First-principles data

α-cristobalite SiO2(101) with 4.9 single silanols per nm², N atom (in C10H26HfN3; bonded to H, C and Hf; accepting an H bond from O) of the adsorbed product of the step O-Hf(NEt2)3* → O-Hf(NHEt)(NEt2)2* + CH2=CH2 (earlier: Hf(NEt2)4 binds at O-H and loses NEt2 as HNEt2), coverage 0.61 per nm² | HSE06 ΔSCF on r2SCAN+rVV10 geometries (remark: not checked against measurements; the product may have lower forms) | core-level N 1s binding-energy shift (relative to N bonded to 2 C and Hf in gaseous Hf(NEt2)4): 0.60 eV
non-crystalline Si3N4 functionalized with NH2 at 4.3 groups/nm² and NH at 4.3 groups/nm², N atom (bonded to 2 C, and to Si of the surface) of intact adsorbed pyridine, areal coverage of 0.86 per square nanometer | r2SCAN ΔSCF on r2SCAN+rVV10 geometries (remark: not checked against measurements; one small patch, and a learned potential made the glass; the surface is metastable, as it has a lower form; less sure, as electrons probably drifted into a level that the hole pulls down) | core-level N 1s binding-energy shift (relative to N bonded to 2 C in gaseous pyridine): -0.44 eV | final-state (screening) part of the N 1s shift (relative to N bonded to 2 C in gaseous pyridine): -1.53 eV